Simulation summary

monoclinic Si3Ge in No. 12 / DFT (PBEsol) / density: 3.159 g/cm³ / mean distance to the nearest neighbour: 2.358 Å / lattice constant a: 14.41 Å / lattice constant b: 3.864 Å / lattice constant c: 6.687 Å / β of the conventional cell: 117.6 °
tetragonal AlMo7 in No. 123 / PET-OMat-S (machine-learned potential) / elastic constant C44: 77.24 GPa / Poisson's ratio (Hill average): 0.340 / longitudinal speed of sound in a polycrystal: 5.898 km/s / transverse speed of sound in a polycrystal: 2.904 km/s / elastic Debye temperature: 388.1 K
monoclinic Hg3In3As2PSe3 in No. 8, (010)-plane biaxial strain: +1.5% / AM05 / energy relative to the unstrained cell: 3.690 meV/atom / mean in-plane stress, positive in tension: 1.389 GPa
Cu2HgSnS4 in I-42m, -0.75% biaxial strain in the (001) plane / MACE-MPA-0 (machine-learned potential) / energy relative to the unstrained cell: 0.451 meV/atom / mean in-plane stress, positive in tension: -0.442 GPa
tetragonal Zn2RhCu in No. 99 / WC / volume: 13 Å³ per atom
CdI2-type vanadium(II) iodide, +3% uniaxial deformation along [1-100] / rVV10 / net magnetic moment: 1.0 μB per atom
cubic HfTi3CN3 in No. 221 / DFT (PBEsol) / volume: 10 Å³ per atom
In2GaAlAs4 in Amm2, on the lattice of In2GaAlSb4 / r2SCAN meta-GGA / mean distance to the nearest neighbour: 2.716 Å / mean distance from the As site to its 4 nearest neighbours: 2.753 Å
Pd2In3 in P-3m1, +1.2% uniaxial strain along [0001] / HSE06 hybrid DFT (remark: doubtful) / energy relative to the unstrained cell: 1.490 meV/atom
monoclinic Au2Te2S in No. 12 / HISS+SOC / volume: 29 Å³ per atom
Ba2LaTaO6 in R-3, +1.2% biaxial strain in the (10-10) plane / AM05 / computed smallest direct gap: 3.703 eV
rhombohedral W2NiAl3 in No. 166, -3% uniaxial deformation along [0001] / OFR2 / volume: 13 Å³ per atom